When Se substituting for P (site 2 of 3) in Al4P3As [#160] (1 of 12 replaced) is calculated with MACE-MPA-0 (machine-learned potential), the energy of substitution is 0.08 eV.